Calculated properties

compound & symmetry & case & functional & remark & result \\
\hline
4H-SiC & - & substitutional Nb on the Si site ($\mathrm{Nb_{Si}}$), 4H polytype, charge -1, spin 1, on the quasi-cubic site of Si, about C3v symmetry, nucleus: C with 3 Si at 1.83 to 1.84 Å and 1 Nb at 2.08 Å, 2.08 Å from the atom with the most spin, mean of 3 alike & DFT-HSE06 & - & ¹³C Fermi contact term a -7.71 MHz; dipolar part of the ¹³C hyperfine interaction, (A∥ − A$_{iso}$)/2 1.16 MHz; spin-up minus spin-down electron count in the atom's Voronoi cell 0.053 electrons; spin-up minus spin-down s occupation in the atom's PAW sphere -0.002 electrons; l = 1 component of the spin population in the atom's PAW sphere -0.006 electrons \\
C & Fd-3m & Y on C's site, charge +2, spin 3/2, about C3v symmetry, nucleus: C with 4 C at 1.52 to 1.54 Å, 3.57 Å from the atom with the most spin, mean of 6 alike & DD-PBE0 on HSE06 geometries & the ground state is unsure & ¹³C Fermi contact term a 4.71 MHz; dipolar part of the ¹³C hyperfine interaction, (A∥ − A$_{iso}$)/2 0.85 MHz; spin-up minus spin-down electron count in the atom's Voronoi cell 0.018 electrons \\